First-principles data

compound & space group & method & lowest q = 0 optical phonon frequency ν$_{opt}$ (minus sign if imaginary) [cm-1] \\
\hline
Ag$_{3}$Ru & P-6m2 & SevenNet-0 (machine-learned potential) & 28.64 \\